First-principles data

Formula, System, Method, Average copper–oxygen bond length [Å], Mean bridged Cu-Cu distance [Å], min. intermol. O-H dist. [Å], Closest approach of hydrogen atoms in different molecules [Å], min. intermol. C-H dist. [Å], Closest approach of copper atoms in different molecules [Å]
solid Cu4(C3H5O2)3(O2CCF3) (C3H5O2 has SMILES CCC(=O)[O-]), "molecular crystal, space group P-1, 2 formula units per primitive cell, an ordered model of a disordered crystal", rev-vdW-DF2, 1.879, 2.666, 2.34, 2.07, 2.70, 3.32